Within rev-vdW-DF2, the bond scission of adsorbed WHBr that gives WH* and Br* on tungsten (110) is found to have a W-Br distance in the transition state (breaking bond) of 2.98 Å, a magnitude of the transition state's imaginary frequency (rigid slab) of 34 cm-1, a net Bader charge on the adsorbate in the transition state of -0.75 e and a zero-point correction to the forward barrier of -0.02 eV.